P-4m2 InAlP2 with 3.4×10²⁰ Ge atoms/cm³ occupying 3.12% of the In positions, periodically doped ordered alloy, neutral impurities, r2SCAN cell parameters from before doping, excluding SOC
functional: TASK on r2SCAN geometries
remark: not checked against measurements
theoretical mean energy of the minority-spin Ge s level in the gap (above the valence band edge): 2.26 eV
theoretical bottom of the minority-spin Ge s level in the gap (above the valence band edge): 2.17 eV
theoretical top of the minority-spin Ge s level in the gap (above the valence band edge): 2.36 eV
filling of the minority-spin Ge s level in the gap: 0.0 %
share on Ge of the minority-spin Ge s level in the gap: 28 %